First-principles data

CaTi2In2Ga2 in Imm2, orthorhombic
functional: hybrid DFT (HSE06)
longitudinal acoustic velocity (polycrystalline average): 4.869 km s⁻¹
transverse sound velocity vt of the polycrystalline aggregate: 2.778 km s⁻¹
Debye temperature from elastic wave velocities: 338.3 K

Ni4Co8PdPt3 in P3m1, trigonal
functional: DFT (PBEsol)
longitudinal acoustic velocity (polycrystalline average): 5.569 km s⁻¹
transverse sound velocity vt of the polycrystalline aggregate: 2.948 km s⁻¹
Debye temperature from elastic wave velocities: 430.5 K

In2Al2GaAs4Sb in Imm2
functional: PET-OMat-S+D3(BJ) (machine-learned potential)
longitudinal acoustic velocity (polycrystalline average): 4.527 km s⁻¹
transverse sound velocity vt of the polycrystalline aggregate: 2.508 km s⁻¹
Debye temperature from elastic wave velocities: 280.2 K

TiNb2Sn in F-43m
functional: MACE-MPA-0 (machine-learned potential)
longitudinal acoustic velocity (polycrystalline average): 5.057 km s⁻¹
transverse sound velocity vt of the polycrystalline aggregate: 2.073 km s⁻¹
Debye temperature from elastic wave velocities: 266.3 K

Hf2Rh6C in Fm-3m, cubic
functional: PET-OMAD-S (machine-learned potential)
longitudinal acoustic velocity (polycrystalline average): 5.215 km s⁻¹
transverse sound velocity vt of the polycrystalline aggregate: 2.744 km s⁻¹
Debye temperature from elastic wave velocities: 380.4 K

sodium hydride (NaH) in Fm-3m, cubic
functional: r²SCAN+D3(BJ)
longitudinal acoustic velocity (polycrystalline average): 6.205 km s⁻¹
transverse sound velocity vt of the polycrystalline aggregate: 3.965 km s⁻¹
Debye temperature from elastic wave velocities: 546.9 K

Hf3TiNi4Si4 in P-43m, cubic
functional: DFT (PBEsol)
longitudinal acoustic velocity (polycrystalline average): 5.905 km s⁻¹
transverse sound velocity vt of the polycrystalline aggregate: 3.360 km s⁻¹
Debye temperature from elastic wave velocities: 448.7 K

CsVSe2 in C2/c, monoclinic
functional: DFT (PBEsol)
longitudinal acoustic velocity (polycrystalline average): 2.531 km s⁻¹
transverse sound velocity vt of the polycrystalline aggregate: 1.342 km s⁻¹
Debye temperature from elastic wave velocities: 141.0 K

FePt2Mn in Cmmm, orthorhombic
functional: DFT (PBEsol)
longitudinal acoustic velocity (polycrystalline average): 4.518 km s⁻¹
transverse sound velocity vt of the polycrystalline aggregate: 2.449 km s⁻¹
Debye temperature from elastic wave velocities: 341.0 K

TiCr2MnO8 in Cm
functional: DFT (PBEsol)
longitudinal acoustic velocity (polycrystalline average): 8.376 km s⁻¹
transverse sound velocity vt of the polycrystalline aggregate: 4.178 km s⁻¹
Debye temperature from elastic wave velocities: 628.0 K

Sr4Au4BiSb in P4/m, tetragonal
functional: DFT (PBEsol)
longitudinal acoustic velocity (polycrystalline average): 2.879 km s⁻¹
transverse sound velocity vt of the polycrystalline aggregate: 1.415 km s⁻¹
Debye temperature from elastic wave velocities: 157.3 K

Mg3Cd3SSe5 in Cm, monoclinic
functional: DFT (PBEsol)
longitudinal acoustic velocity (polycrystalline average): 4.042 km s⁻¹
transverse sound velocity vt of the polycrystalline aggregate: 1.855 km s⁻¹
Debye temperature from elastic wave velocities: 208.6 K

In3Al2GaSb6 in P31m, trigonal
functional: DFT (PBEsol)
longitudinal acoustic velocity (polycrystalline average): 3.865 km s⁻¹
transverse sound velocity vt of the polycrystalline aggregate: 2.129 km s⁻¹
Debye temperature from elastic wave velocities: 223.1 K

Co2Pt5Ni3 in C2/m, monoclinic
functional: DFT (PBEsol)
longitudinal acoustic velocity (polycrystalline average): 4.990 km s⁻¹
transverse sound velocity vt of the polycrystalline aggregate: 2.654 km s⁻¹
Debye temperature from elastic wave velocities: 376.4 K

Pd3Al in Pm-3m, cubic
functional: MACE-MPA-0 (machine-learned potential)
longitudinal acoustic velocity (polycrystalline average): 4.825 km s⁻¹
transverse sound velocity vt of the polycrystalline aggregate: 2.415 km s⁻¹
Debye temperature from elastic wave velocities: 326.7 K

LaYSi2 in Amm2
functional: DFT (PBEsol)
longitudinal acoustic velocity (polycrystalline average): 5.462 km s⁻¹
transverse sound velocity vt of the polycrystalline aggregate: 3.256 km s⁻¹
Debye temperature from elastic wave velocities: 377.1 K

ZrCoPt2 in I4/mmm
functional: DFT (PBEsol)
longitudinal acoustic velocity (polycrystalline average): 4.939 km s⁻¹
transverse sound velocity vt of the polycrystalline aggregate: 2.636 km s⁻¹
Debye temperature from elastic wave velocities: 354.8 K

MgZnAl4O8 in Amm2, orthorhombic
functional: DFT (PBEsol)
longitudinal acoustic velocity (polycrystalline average): 8.771 km s⁻¹
transverse sound velocity vt of the polycrystalline aggregate: 4.700 km s⁻¹
Debye temperature from elastic wave velocities: 761.9 K

Y3In3Se5S in Cm, monoclinic
functional: DFT (PBEsol)
longitudinal acoustic velocity (polycrystalline average): 3.550 km s⁻¹
transverse sound velocity vt of the polycrystalline aggregate: 1.946 km s⁻¹
Debye temperature from elastic wave velocities: 215.6 K

Zr3TiW2Si4 in Amm2, orthorhombic
functional: DFT (PBEsol)
longitudinal acoustic velocity (polycrystalline average): 6.476 km s⁻¹
transverse sound velocity vt of the polycrystalline aggregate: 3.826 km s⁻¹
Debye temperature from elastic wave velocities: 499.2 K

HgZnCd2S4 in Amm2, orthorhombic
functional: DFT (PBEsol)
longitudinal acoustic velocity (polycrystalline average): 4.062 km s⁻¹
transverse sound velocity vt of the polycrystalline aggregate: 1.893 km s⁻¹
Debye temperature from elastic wave velocities: 221.6 K

FrLi2AgS2 in C2/m, monoclinic
functional: DFT (PBEsol)
longitudinal acoustic velocity (polycrystalline average): 2.216 km s⁻¹
transverse sound velocity vt of the polycrystalline aggregate: 1.237 km s⁻¹
Debye temperature from elastic wave velocities: 129.8 K

Ir4Cu3Pd in C222, orthorhombic
functional: hybrid DFT (HSE06)
longitudinal acoustic velocity (polycrystalline average): 4.901 km s⁻¹
transverse sound velocity vt of the polycrystalline aggregate: 2.477 km s⁻¹
Debye temperature from elastic wave velocities: 348.7 K

RuZn3Cd3 in C2/m
functional: DFT (PBEsol)
longitudinal acoustic velocity (polycrystalline average): 4.320 km s⁻¹
transverse sound velocity vt of the polycrystalline aggregate: 2.255 km s⁻¹
Debye temperature from elastic wave velocities: 289.6 K